Calculated properties

With LDA on r²SCAN+rVV10 geometries, we obtain for a free-standing (100) slab of cubic (Fm-3m) ZrO₂ with 6 cation layers (H₂O coverage of 2 per 26 Å² on each side) (remark: not checked against measurements; the film left that phase as it relaxed, and what it became depends on the search; sensitive to the arrangement of H) a magnitude of the difference between its faces' vacuum levels of 0.04 eV.